Simulation summary

Hg2TeS in P-4m2 by PBEsol+D3 => mixing energy relative to HgTe and HgS in the F-43m structure 29.81 meV per atom
rock-salt sodium fluoride by PBEsol => unit-cell parameter a 4.629 Å [lab value: a = 4.62 Å (cubic)]
CoNi2Si6(100) surface in #139, 7.6 Å film by PW91 => near-Fermi-level density of states (DOS, window half-width ≈ 0.2 eV) 0.266 states/eV per atom
HfPtS2Se2 in #6, Br_Se defect (next to 2 Hf and 1 Pt), 1 in 8 by PBE+D3(BJ) => substitution energy -0.34 eV
TaGe2 in P6222 by WC => near-Fermi-level density of states (DOS, window half-width ≈ 0.4 eV) 0.324 states/eV per atom
zinc-blende indium nitride by PET-OMAD-S (machine-learned potential) => isotropic aggregate VP 5.382 km s⁻¹, transverse acoustic velocity vT in polycrystalline form 2.739 km s⁻¹, Debye temperature (elastic) 366.2 K [lab value: InN (P63mc): Debye temperature = 660 K (298 K)]
GeSb2SeTe3 in #160, neutral V_Te defect (next to 6 Sb), under -1.5% of biaxial strain in the (0001) plane (on the ordered crystal's own axes), 28-atom cell by rVV10 => average nearest-neighbor outward relaxation at the defect site -0.149 Å, largest displacement magnitude among host-lattice atoms 0.672 Å
HgS in P3221, Bi substituting for S, 1 in 12 by PBE (remark: doubtful) => total magnetization of the cell 1 μB, maximum local spin moment 0.235 μB
ZnSiSe3(11-20) surface in #161, 6.5 Å film by PBE (remark: doubtful: the cells may differ in a second way, such as a distortion that only some of them made, so their differences needn't come from the stated change) => CBM depth below vacuum 4.82 eV
pyrite-type osmium disulfide by MACE-MPA-0 (machine-learned potential) => E_form -0.38 eV/atom [lab value: formation enthalpy = -35 kcal/mol (298 K)]
NiAg2Cu2Al5(010) surface in #8, 8.2 Å film by PBEsol => average nearest-neighbor distance ⟨dNN⟩ 2.471 Å, film thickness t from the outermost nuclear positions 6.399 Å, shortest interatomic distance 2.361 Å
LaPdRuSn2(100) surface in #119, 8.9 Å film by PBE => near-Fermi-level density of states (DOS, window half-width ≈ 0.2 eV) 0.702 states/eV per atom